Calculated properties

1. MgMnRh2 [R-3m]: DFT (PBEsol) elastic Debye temperature 410.6 K